Calculations on a neutral native cobalt interstitial in Y₄Co₄Ga (space group No. 12) (27-atom simulation cell) with DFT (PBEsol) yield a maximum host-atom displacement Δr_max of 0.364 Å.
Calculations on a neutral Au interstitial in PtAu7 (space group Fm-3m) (32-atom cell) with r2SCAN meta-GGA yield a maximum host-atom displacement Δr_max of 0.578 Å.